Calculated properties

Sr2Au3Ga [#25], Si replacing Ga (Si_{Ga}), on 1 of 4 sublattice sites; PET-OMat-S (machine-learned potential); substitution energy: 0.3 eV
ScAlGe [#139], Pb replacing Ge (Pb_{Ge}), on 1 of 10 sublattice sites; DFT-PBEsol; substitution energy: 1.4 eV
ordered Sn0.4Ge0.3Si0.3 [#8], Pb replacing Ge (Pb_{Ge}) (site 1 of 3), on 1 of 9 sublattice sites; DFT-PBEsol; substitution energy: 0.4 eV
MgZn6Te7 [R3m], Ga substituting for Zn (site 5 of 6), 1 in 18; DFT (r2SCAN) (remark: doubtful); substitution energy: 1.4 eV